Computed values

- ordered In0.4Ga0.6Sb [#119]: SevenNet-l3i5 (machine-learned potential) single-crystal elastic constant C44 17.72 GPa, ν (Hill average) 0.274, empirically estimated Vickers hardness 2.272 GPa, longitudinal wave speed cL in a polycrystal 3.005 km/s, polycrystalline transverse sound velocity 1.676 km/s, θD from the mean sound velocity 174.1 K
- ordered HgS0.375Se0.625 [#160]: PET-OMat-S+D3(BJ) (machine-learned potential) single-crystal elastic constant C44 13.12 GPa, ν (Hill average) 0.363, longitudinal wave speed cL in a polycrystal 3.023 km/s, polycrystalline transverse sound velocity 1.401 km/s, θD from the mean sound velocity 154.5 K
- PtRh2Mo3 [#123]: SevenNet-0 (machine-learned potential) single-crystal elastic constant C44 86.52 GPa, ν (Hill average) 0.409, longitudinal wave speed cL in a polycrystal 5.327 km/s, polycrystalline transverse sound velocity 2.095 km/s, θD from the mean sound velocity 286.1 K
- AlNbO4 (aluminum niobate) [#109]: PET-MAD-S 1.6 (machine-learned potential) single-crystal elastic constant C44 116.5 GPa, ν (Hill average) 0.281, longitudinal wave speed cL in a polycrystal 8.699 km/s, polycrystalline transverse sound velocity 4.800 km/s, θD from the mean sound velocity 731.4 K
- In2Ga2AlP5 [I-4m2]: GFN1-xTB (tight binding) single-crystal elastic constant C44 40.26 GPa, ν (Hill average) 0.303, empirically estimated Vickers hardness 4.912 GPa, longitudinal wave speed cL in a polycrystal 5.430 km/s, polycrystalline transverse sound velocity 2.887 km/s, θD from the mean sound velocity 335.6 K
- Ga6ZnSiN8 [#111]: PET-MAD-S 1.6 (machine-learned potential) single-crystal elastic constant C44 158.6 GPa, ν (Hill average) 0.255, longitudinal wave speed cL in a polycrystal 7.623 km/s, polycrystalline transverse sound velocity 4.370 km/s, θD from the mean sound velocity 647.4 K
- RhSi2 [#225]: PBEsol single-crystal elastic constant C44 30.83 GPa, unscreened plasma energy averaged over polarisation directions 6.512 eV, direction-averaged ρλ 10.31 10⁻¹⁶ Ω m², ν (Hill average) 0.445, longitudinal wave speed cL in a polycrystal 5.807 km/s, polycrystalline transverse sound velocity 1.828 km/s
- GaNaSbH [#156]: SevenNet-l3i5+D3(BJ) (machine-learned potential) single-crystal elastic constant C44 13.02 GPa, ν (Hill average) 0.322, longitudinal wave speed cL in a polycrystal 3.243 km/s, polycrystalline transverse sound velocity 1.662 km/s, θD from the mean sound velocity 201.9 K
- RuZrLiAs [#216]: PBEsol single-crystal elastic constant C44 87.34 GPa, ν (Hill average) 0.315, longitudinal wave speed cL in a polycrystal 5.556 km/s, polycrystalline transverse sound velocity 2.887 km/s, θD from the mean sound velocity 393.2 K
- FeRh2Hf [#123]: MACE-MPA-0 (machine-learned potential) (remark: not the ground state) single-crystal elastic constant C44 106.3 GPa, ν (Hill average) 0.334, longitudinal wave speed cL in a polycrystal 5.024 km/s, polycrystalline transverse sound velocity 2.507 km/s, θD from the mean sound velocity 338.7 K
- HfNiCuAl [F-43m]: HSE06 single-crystal elastic constant C44 71.64 GPa, ν (Hill average) 0.333, longitudinal wave speed cL in a polycrystal 4.924 km/s, polycrystalline transverse sound velocity 2.465 km/s, θD from the mean sound velocity 338.9 K
- YInSc2N4 [#99]: PET-MAD-S 1.6 (machine-learned potential) single-crystal elastic constant C44 128.5 GPa, ν (Hill average) 0.213, longitudinal wave speed cL in a polycrystal 7.545 km/s, polycrystalline transverse sound velocity 4.555 km/s, θD from the mean sound velocity 644.6 K
- TiPdSi [P-62m]: MACE-MPA-0 (machine-learned potential) single-crystal elastic constant C44 105.3 GPa, ν (Hill average) 0.303, longitudinal wave speed cL in a polycrystal 5.976 km/s, polycrystalline transverse sound velocity 3.176 km/s, θD from the mean sound velocity 429.9 K
- InAlSc [#216]: HSE12s single-crystal elastic constant C44 38.75 GPa, ν (Hill average) 0.257, longitudinal wave speed cL in a polycrystal 5.023 km/s, polycrystalline transverse sound velocity 2.874 km/s, θD from the mean sound velocity 334.4 K
- Ag2CdSiTe4 [I-42m]: PET-OMAD-S+D3(BJ) (machine-learned potential) single-crystal elastic constant C44 18.39 GPa, ν (Hill average) 0.383, longitudinal wave speed cL in a polycrystal 3.424 km/s, polycrystalline transverse sound velocity 1.492 km/s, θD from the mean sound velocity 162.3 K
- NbSi5C6 [#156]: PET-MAD-S 1.6 (machine-learned potential) single-crystal elastic constant C44 101.9 GPa, ν (Hill average) 0.223, longitudinal wave speed cL in a polycrystal 10.11 km/s, polycrystalline transverse sound velocity 6.038 km/s, θD from the mean sound velocity 895.6 K
- CaPtGa6 [P4/mmm]: MACE-MPA-0 (machine-learned potential) single-crystal elastic constant C44 28.17 GPa, ν (Hill average) 0.324, longitudinal wave speed cL in a polycrystal 3.744 km/s, polycrystalline transverse sound velocity 1.911 km/s, θD from the mean sound velocity 236.1 K
- W6Ti [#166]: EAM (force field) single-crystal elastic constant C44 128.5 GPa, ν (Hill average) 0.278, longitudinal wave speed cL in a polycrystal 5.108 km/s, polycrystalline transverse sound velocity 2.832 km/s, θD from the mean sound velocity 371.8 K
- GaAg2BTe4 [#82]: PET-OMAD-S+D3(BJ) (machine-learned potential) single-crystal elastic constant C44 20.77 GPa, highest Γ-point phonon frequency of the simulation cell 508.8 cm⁻¹, ν (Hill average) 0.363, longitudinal wave speed cL in a polycrystal 3.624 km/s, polycrystalline transverse sound velocity 1.681 km/s, θD from the mean sound velocity 190.6 K
- BiCu3Mg2 [#166]: MACE-MPA-0 (machine-learned potential) single-crystal elastic constant C44 14.00 GPa, ν (Hill average) 0.338, longitudinal wave speed cL in a polycrystal 3.515 km/s, polycrystalline transverse sound velocity 1.738 km/s, θD from the mean sound velocity 218.4 K
- Cu2AuMg3 [#164]: PET-OMat-S (machine-learned potential) single-crystal elastic constant C44 27.81 GPa, ν (Hill average) 0.307, longitudinal wave speed cL in a polycrystal 4.080 km/s, polycrystalline transverse sound velocity 2.151 km/s, θD from the mean sound velocity 281.8 K
- In4GaAs3P2 [#160]: PET-MAD-S 1.6 (machine-learned potential) single-crystal elastic constant C44 25.84 GPa, ν (Hill average) 0.294, empirically estimated Vickers hardness 4.343 GPa, longitudinal wave speed cL in a polycrystal 4.368 km/s, polycrystalline transverse sound velocity 2.361 km/s, θD from the mean sound velocity 263.9 K
- MgKN3O6 [#146]: SevenNet-0 (machine-learned potential) single-crystal elastic constant C44 15.05 GPa, ν (Hill average) 0.309, longitudinal wave speed cL in a polycrystal 3.901 km/s, polycrystalline transverse sound velocity 2.051 km/s, θD from the mean sound velocity 288.7 K
- Ta2VC2Si [I4mm]: PET-MAD-S 1.6 (machine-learned potential) single-crystal elastic constant C44 70.01 GPa, ν (Hill average) 0.276, longitudinal wave speed cL in a polycrystal 5.934 km/s, polycrystalline transverse sound velocity 3.299 km/s, θD from the mean sound velocity 463.9 K
- Zn3Ni2PtZr3 [#189]: PET-OMat-S (machine-learned potential) single-crystal elastic constant C44 66.09 GPa, ν (Hill average) 0.338, longitudinal wave speed cL in a polycrystal 4.750 km/s, polycrystalline transverse sound velocity 2.352 km/s, θD from the mean sound velocity 309.5 K
- Ga5P4Sb [I-4m2]: GFN1-xTB (tight binding) single-crystal elastic constant C44 37.41 GPa, ν (Hill average) 0.290, empirically estimated Vickers hardness 4.883 GPa, longitudinal wave speed cL in a polycrystal 5.123 km/s, polycrystalline transverse sound velocity 2.785 km/s, θD from the mean sound velocity 322.2 K
- AuBa2O2F [#166]: PET-OMAD-S (machine-learned potential) single-crystal elastic constant C44 9.38 GPa, ν (Hill average) 0.402, longitudinal wave speed cL in a polycrystal 2.980 km/s, polycrystalline transverse sound velocity 1.207 km/s, θD from the mean sound velocity 145.1 K
- Cu4Cd4As3P [#107]: PET-OMAD-S (machine-learned potential) single-crystal elastic constant C44 17.27 GPa, ν (Hill average) 0.424
- AlCd2AgS4 [#121]: PET-MAD-S 1.6 (machine-learned potential) single-crystal elastic constant C44 26.15 GPa, ν (Hill average) 0.365, longitudinal wave speed cL in a polycrystal 4.470 km/s, polycrystalline transverse sound velocity 2.060 km/s, θD from the mean sound velocity 242.1 K
- Zn2AgHf [#225]: HSE06 single-crystal elastic constant C44 59.91 GPa, ν (Hill average) 0.334, longitudinal wave speed cL in a polycrystal 3.923 km/s, polycrystalline transverse sound velocity 1.960 km/s, θD from the mean sound velocity 255.8 K
- Ru2ZrSc [#225]: PBEsol single-crystal elastic constant C44 66.51 GPa, ν (Hill average) 0.303, longitudinal wave speed cL in a polycrystal 5.841 km/s, polycrystalline transverse sound velocity 3.103 km/s, θD from the mean sound velocity 406.7 K
- CdNi6V [#123]: PET-OMat-S (machine-learned potential) single-crystal elastic constant C44 94.73 GPa, ν (Hill average) 0.308, longitudinal wave speed cL in a polycrystal 5.577 km/s, polycrystalline transverse sound velocity 2.938 km/s, θD from the mean sound velocity 427.2 K